Computed values

Crystal, Space group, Case, Functional, Remark, Result
beta-Si3N4, -, "H–H defect pair (H(i)–H(i)), q = -1, S = 1/2, approximate Cs symmetry", r2SCAN on HSE06 geometries, this charge is never the stable one, net spin on all the H atoms 0.00 electrons; net spin on all the N atoms 0.36 electrons; net spin on all the Si atoms 0.64 electrons
rutile SnO2, -, "N–H defect pair (N(O)–H(i)), q = +1, S = 1/2, approximate Cs symmetry", HSE06, "a lower, rearranged state exists", net spin on all the H atoms 0.00 electrons; net spin on all the N atoms 0.94 electrons; net spin on all the O atoms 0.08 electrons; net spin on all the Sn atoms -0.02 electrons
Si2N2O, "Cmc21, #36", "H–H defect pair (H(i)–H(i)), defect charge +1, electron spin 1/2, point symmetry ~C1", DD-PBE0 on HSE06 geometries, this charge is never the stable one, net spin on all the H atoms 0.81 electrons; net spin on all the N atoms 0.12 electrons; net spin on all the O atoms 0.07 electrons; net spin on all the Si atoms 0.00 electrons
HfZrO4, "Pc, #7", "vacancy–H defect pair (V(O)–H(i)), polar orthorhombic, layer-by-layer Hf/Zr ordering on (001), defect charge -2, total spin 1/2, O site (nearest neighbors: 1 Hf + 2 Zr, avg. 2.11 Å), defect point group ≈ C1", r2SCAN on HSE06 geometries, -, net spin on all the H atoms 0.11 electrons; net spin on all the Hf atoms 0.03 electrons; net spin on all the O atoms 0.21 electrons; net spin on all the Zr atoms 0.65 electrons
zircon-type HfSiO4, -, "N–H defect pair (N(O)–H(i)), defect charge +1, electron spin 1/2, point symmetry ~C1", r2SCAN on HSE06 geometries, this charge is never the stable one, net spin on all the H atoms 0.03 electrons; net spin on all the Hf atoms 0.00 electrons; net spin on all the N atoms 0.70 electrons; net spin on all the O atoms 0.27 electrons; net spin on all the Si atoms -0.01 electrons
α-quartz SiO2, "P3221, #154", "N–H defect pair (N(O)–H(i)), defect charge +1, electron spin 1/2, point symmetry ~C1", DD-PBE0 on HSE06 geometries, -, net spin on all the H atoms 0.05 electrons; net spin on all the N atoms 0.86 electrons; net spin on all the O atoms 0.10 electrons; net spin on all the Si atoms -0.01 electrons
Si, -, "vacancy–H defect pair (V(Si)–H(i)), q = 0, S = 1/2, approximate Cs symmetry", PBEsol on HSE06 geometries, -, net spin on all the H atoms 0.04 electrons; net spin on all the Si atoms 0.96 electrons
A-type La2O3, -, "H–O defect pair (H(i)–O(i)), q = 0, S = 1/2, approximate Cs symmetry", PBEsol on HSE06 geometries, this charge is never the stable one, net spin on all the H atoms 0.02 electrons; net spin on all the La atoms 0.04 electrons; net spin on all the O atoms 0.95 electrons
monoclinic HfO2, "P21/c, #14", "H–O defect pair (H(i)–O(i)), defect charge 0, electron spin 1/2, point symmetry ~C1", DD-PBE0 on HSE06 geometries, this charge is never the stable one, net spin on all the H atoms 0.00 electrons; net spin on all the Hf atoms -0.02 electrons; net spin on all the O atoms 1.02 electrons